With PW91, we obtain for Ru$_2$Co$_2$PdNi$_3$ (No. 25) a net spin moment of 0.68 Bohr magnetons per atom.
Calculations on osbornite (titanium nitride) (ε = +1% along [110], all other strain components zero) with GFN1-xTB (tight binding) (remark: without LO-TO splitting) yield an ω$_{max}$(Γ) of 288 1/cm.